Calculated properties

Compound & Symmetry & Method & Result \\
\hline
Ta-Nb compound Ta$_{2}$Nb$_{5}$ & I4/mmm & a learned potential, on slabs that it relaxed and DFT didn't & mean surface energy γ of the equilibrium morphology (slabs relaxed by ML force field, not by DFT) 2.67 J/m^2; area fraction of the dominant facet family in the Wulff shape (MLIP-relaxed slabs, no DFT relaxation) 38.4 %; flatness of the Wulff construction from slabs optimized with a machine-learned interatomic potential and not with DFT 1.01; elongation of the equilibrium crystal shape from slabs relaxed with a machine-learned potential rather than DFT 1; Wulff shape sphericity (MLIP-relaxed slabs, no DFT relaxation) 0.96 \\
aluminum telluride (AlTe) & P6$_{3}$/mmc & HSE06+D3 & ΔH$_{f}$ -0.39 eV per atom \\
W15MnB16 & C2 & r2SCAN meta-GGA & largest local moment 2.88 μB; magnetization 0.00 T; Fermi-level spin polarization magnitude 0.00 %; energy advantage of parallel spin alignment over the best alternative arrangement -6 meV per magnetic atom \\
V$_{15}$TaSi$_{8}$O$_{56}$ & R3 & HSE06 hybrid DFT & calculated band gap including spin-orbit coupling 3.92 eV \\